Calculated properties

TlBiCl6 [P312] | SevenNet-0+D3(BJ) (machine-learned potential) | bulk modulus 12 GPa
Al2In2P2AsSb [P1] | PBEsol | bulk modulus 65 GPa
Zn7S2Se3Te2 [R3m] | PBEsol | bulk modulus 62 GPa
CrGe4 [Im-3m] | HSE06 | bulk modulus 69 GPa
MgLa2SiO6 [R-3] | PBEsol | bulk modulus 176 GPa
Mg2Bi2S4BrCl [Cm] | MACE-MPA-0 (machine-learned potential) | bulk modulus 36 GPa
CsGeO6I [P312] | PBE0+SOC | bulk modulus 60 GPa
Cd2Zn3S2Se3 [R3m] | Stillinger-Weber (force field) | bulk modulus 67 GPa
Pb2AlTaO6 [Fm-3m] | vdW-DF2 | bulk modulus 160 GPa
ZnCdHg2SeS2Te [Pm] | N12 | bulk modulus 50 GPa
Sr2YScAg4Zn2 [C222] | PBEsol | bulk modulus 55 GPa
Cd3Mg2STe4 [Imm2] | PET-OMAD-S (machine-learned potential) | bulk modulus 41 GPa
CaLuSeS [R3m] | PET-MAD-S 1.6 (machine-learned potential) | bulk modulus 75 GPa
Al3BN2P2 [P-4m2] | HISS | bulk modulus 167 GPa
HfCl2IBr [Pc] | PET-OMat-S+D3(BJ) (machine-learned potential) | bulk modulus 10 GPa
RbKHgTe [F-43m] | PET-OMat-S (machine-learned potential) | bulk modulus 13 GPa
NiAg2 [I4/mmm] | BEEF-vdW | bulk modulus 98 GPa
TiHf2NbC4 [Pmm2] | MACE-MPA-0 (machine-learned potential) | bulk modulus 274 GPa
Nb4GaSiN2 [P-6m2] | PET-OMat-S (machine-learned potential) | bulk modulus 174 GPa
Hf2Pd3Ag [P4mm] | PBEsol | bulk modulus 169 GPa
InGaAl4Te6 [Cm] | rVV10 | bulk modulus 23 GPa
Hf2W3VC6 [P3m1] | PET-OMAD-S (machine-learned potential) | bulk modulus 289 GPa
NaCdClBr2 [P21/m] | PBEsol | bulk modulus 16 GPa
Ta10VCr [C2/m] | PBEsol | bulk modulus 208 GPa
Cs2RbKH4 [Cmmm] | HSE06 | bulk modulus 11 GPa
Pb4Cd2S3Se3 [C2/m] | MACE-MPA-0 (machine-learned potential) | bulk modulus 45 GPa
Ba4Sr2Te5S [Cm] | PBEsol | bulk modulus 35 GPa
Co4HfTiSi4 [Cmmm] | PBEsol | bulk modulus 201 GPa
A15 Mo3Ga | r2SCAN | bulk modulus 245 GPa
Nb5Zn [Cmmm] | PET-OMAD-S (machine-learned potential) | bulk modulus 148 GPa
Li2InRhO4 [P2/m] | PBEsol | bulk modulus 112 GPa
La2PdSi3 [Pmm2] | PET-MAD-S 1.6 (machine-learned potential) | bulk modulus 75 GPa